{"compound": "ScAlN2", "space_group": "P4/mmm", "method": "r2SCAN", "remark": "doubtful: it includes the strain energy of another functional's geometry", "enthalpy of mixing ΔH_mix from the Fm-3m end members ScN and AlN [meV per atom]": 199.4}